First-principles data

CoIrGa2 (space group Fm-3m), no spin; DFT (r2SCAN); volume 12.8 Å³/atom
Li6MgTe4 (space group Cmcm), gap: HSE06, wavelength: 589, thickness: 500; r2SCAN+rVV10 with independent particles and HSE06's gap; spread of the onset of absorption between polarisations 0.03 eV; absorption coefficient at 589 nm 0.00 per μm; limiting solar efficiency of a film 500 nm thick 0.6 %; electronic permittivity by independent particles 4.82; Abbe number 14.6
Ba5In3HfNb3O18 (space group C2/m); DFT (r2SCAN); density 6.92 g/cm³; energy above competing phases 34 meV/atom; cohesive energy 6.06 eV/atom
cubic lutetium digermanate, Cu interstitial defect; r2SCAN, against HSE06's band edges; defect's donor level, below the conduction-band bottom 0.38 eV; defect's acceptor level, above the valence-band top 4.96 eV; defect's deepest level, from the nearer band edge 1.76 eV
kotoite-type cadmium orthoborate; DFT (r2SCAN); density 5.83 g/cm³; energy above competing phases -11 meV/atom; cohesive energy 4.89 eV/atom
CaPb2CdTe2O12 (space group P-3), (0001) surface; band alignment in G0W0 (on r2SCAN's bands); ionisation energy by G0W0 7.52 eV; electron affinity by G0W0 at the most stable face 4.37 eV
Hf5Ir3B (space group P63/mcm), (11-21) surface; DFT (PBEsol); surface energy 2.07 J/m2
CoCuBe2 (space group P4/mmm); DFT (r2SCAN); density 6.43 g/cm³; energy above competing phases 7 meV/atom; cohesive energy 4.24 eV/atom; states at Fermi level 0.31 per eV per atom
NaHoO2 (space group R-3m); DFT (r2SCAN); energy of formation -3.09 eV/atom
CaHfSiO5 (space group C2/c); r2SCAN+U, scaled to measurement; energy of Mn²⁺'s emission from r2SCAN+U 1.99 eV
Na3SeS2 (space group P321), (01-11) surface; r2SCAN+rVV10; surface energy 0.44 J/m2
NaB3N (space group P-3m1); r2SCAN, harmonic; lowest optical phonon at Γ (negative if imaginary) by r2SCAN 203 cm⁻¹; highest phonon at Γ without the LO shift by r2SCAN 1190 cm⁻¹; lowest phonon among the waves that double the cell (negative if imaginary) by r2SCAN 81 cm⁻¹; most imaginary phonon (negative, or 0 if there is none) by r2SCAN 0 cm⁻¹; top of the phonon spectrum by r2SCAN 1228 cm⁻¹; mean phonon frequency by r2SCAN 612 cm⁻¹